Calculations on tetragonal CoNi2Al6 [I4/mmm] with PBE yield a DOS within ~0.2 eV of E_F of 0.540 states/eV per atom.